Simulation summary

| crystal | space group | system | functional | remark | result |
|---|---|---|---|---|---|
| wurtzite AlN | P6_3mc, no. 186 | defect pair of interstitial hydrogen and the nitrogen self-interstitial (H_i–N_i), charge +1, spin 1/2, about C1 symmetry | DD-PBE0 on HSE06 geometries | - | net spin on all the Al atoms 0.05 electrons; net spin on all the H atoms 0.01 electrons; net spin on all the N atoms 0.94 electrons |
| theta-Al2O3 | - | aluminum–oxygen divacancy (V_Al–V_O), charge +1, spin 1, on the Al site with 4 O at a mean 1.77 Å and the O site with 3 Al at a mean 1.83 Å, about C1 symmetry | PBEsol on HSE06 geometries | - | net spin on all the Al atoms -0.02 electrons; net spin on all the O atoms 2.02 electrons |
| GaInO4Zn | P2/m, no. 10 | defect pair of aluminum on the zinc site and an indium vacancy (Al_Zn–V_In), Ga and Zn ordered in rows, charge -1, spin 1/2, on the In site with 6 O at a mean 2.19 Å, about Cs symmetry | DD-PBE0 on HSE06 geometries | - | net spin on all the Al atoms 0.00 electrons; net spin on all the Ga atoms 0.00 electrons; net spin on all the In atoms -0.01 electrons; net spin on all the O atoms 1.01 electrons; net spin on all the Zn atoms 0.01 electrons |
| HfO2 | Pca2_1, no. 29 | aluminum on the hafnium site (Al_Hf), charge 0, spin 1/2, about C1 symmetry | PBEsol on HSE06 geometries | a lower, rearranged state exists; the electron may be partly the host's own | net spin on all the Al atoms -0.01 electrons; net spin on all the Hf atoms -0.02 electrons; net spin on all the O atoms 1.02 electrons |
| Si2N2O | Cmc21 | Al on Si's site next to interstitial H, charge +1, spin 1/2, about C1 symmetry | DD-PBE0 on HSE06 geometries | - | net spin on all the Al atoms 0.00 electrons; net spin on all the H atoms 0.00 electrons; net spin on all the N atoms 0.94 electrons; net spin on all the O atoms 0.07 electrons; net spin on all the Si atoms -0.01 electrons |
| diamond cubic Si | Fd-3m, no. 227 | defect pair of a substitutional aluminum dopant and a substitutional indium dopant (Al_Si–In_Si), charge -1, spin 1/2, about C3v symmetry | HSE06 | - | net spin on all the Al atoms 0.28 electrons; net spin on all the In atoms 0.26 electrons; net spin on all the Si atoms 0.47 electrons |
| hafnon (HfO4Si) | - | aluminum on the silicon site (Al_Si), charge 0, spin 1/2, about Cs symmetry | HSE06 | a lower, rearranged state exists | net spin on all the Al atoms -0.01 electrons; net spin on all the Hf atoms -0.02 electrons; net spin on all the O atoms 1.03 electrons; net spin on all the Si atoms 0.00 electrons |
| HfO4Zr | Pc, no. 7 | aluminum on the hafnium site (Al_Hf), polar orthorhombic phase, Hf and Zr in alternate (001) planes, charge +1, spin 1, about C1 symmetry | HSE06 | a lower, rearranged state exists | net spin on all the Al atoms -0.01 electrons; net spin on all the Hf atoms -0.03 electrons; net spin on all the O atoms 2.06 electrons; net spin on all the Zr atoms -0.03 electrons |
| beta-N4Si3 | P6_3/m, no. 176 | aluminum on the silicon site (Al_Si), charge 0, spin 1/2, about Cs symmetry | PBEsol on HSE06 geometries | - | net spin on all the Al atoms 0.00 electrons; net spin on all the N atoms 0.99 electrons; net spin on all the Si atoms 0.01 electrons |